Computed values

formula; system; functional; remark; change in initial-state Si 2p binding energy caused by the defect at one atom 1.4 Å from its centre [eV]; change in initial-state Si 2p binding energy caused by the defect at one atom 2.2 Å from its centre [eV]; defect-induced initial-state O 1s binding-energy shift for one atom 2.3 Å from the defect center (lower-valued of 2 site types at that distance) [eV]; defect-induced initial-state O 1s binding-energy shift for one atom 2.3 Å from the defect center (higher-valued of 2 site types at that distance) [eV]; initial-state contribution to the defect-induced O 1s binding-energy shift ΔEB, averaged over 2 atoms 2.4 Å from the defect center (algebraically lower of 2 distinct shifts at that distance) [eV]; defect-induced initial-state O 1s binding-energy shift for one atom 2.4 Å from the defect center (higher-valued of 2 site types at that distance) [eV]
SiO₂/4H-SiC(11-20) system with nitrogen incorporation; "interstitial H (charge -1; 2.4 Å into the amorphous SiO2 from the interface; nearest its centre are H at 0.0 Å, Si at 1.4 Å and Si at 2.2 Å) in a stack"; PBEsol on HSE06 geometries; "atoms' shifts narrowly missed their lab check; one small model of the interface"; -0.88; -0.16; -0.27; -0.18; -0.52; -0.21